| formula | space group | case | theory | remark | A$_{iso}$(¹⁷⁷Hf) [MHz] | dipolar ¹⁷⁷Hf hyperfine coupling constant T (A∥ = a$_{iso}$ + 2T) [MHz] |
|---|---|---|---|---|---|---|
| HfO2 | Pca21 | W on Hf's site, charge -2, spin 1, about C1 symmetry, nucleus: Hf with 7 O at 2.06 to 2.21 Å, 3.45 Å from the atom with the most spin | DD-PBE0 on HSE06 geometries | hardly checked against measurements for such a metal; this charge is never the stable one; the electron may be partly the host's own; the isotropic part lacks core polarization | 6.21 | 0.23 |
| HZO (HfZrO$_4$) | Pc | W$_{\mathrm{Hf}}$-O$_{\mathrm{i}}$, polar orthorhombic phase, Hf and Zr in alternate (001) planes, charge +1, spin 1/2, about C1 symmetry, nucleus: Hf with 7 O at 2.02 to 2.25 Å, 3.14 Å from the atom with the most spin | r²SCAN on HSE06 geometries | hardly checked against measurements for such a metal; this charge is never the stable one; the isotropic part lacks core polarization | -2.84 | -0.15 |